First-principles data

When monoclinic Li6Mg3Tl (P21/m) is calculated with r²SCAN, the D(EF) with spin-orbit interaction is 0.35 per eV per atom.
We ran r²SCAN on tetragonal TiFeNi2 (P4/mmm) and found that its μ_Ti is -0.62 Bohr magnetons, its μ_Fe is 2.37 Bohr magnetons and its μ_Ni is 0.26 Bohr magnetons.